DFT results

Calculations on Mg2HfZrNi4 (Cmmm) with optPBE-vdW (remark: doubtful: it includes the strain energy of another functional's geometry) yield a ΔE_mix vs. P4/mmm MgZrNi₂ and P4/mmm MgHfNi₂ of 0.705 meV per atom.